Simulation summary

Within r2SCAN+rVV10, the (110) facet of K3BAs2 (C2/c) (top layer As, then K) is found to have an empty surface states below conduction bottom of 0.13 eV and a tensile surface stress averaged over directions of -0.1 N/m. The (101) facet of LiErO2 (I4_1/amd) (top layer Li, then O) was studied in r2SCAN (remark: 4f levels left out), where its empty surface states below conduction bottom equals 0.48 eV and its tensile surface stress averaged over directions equals 0.5 N/m.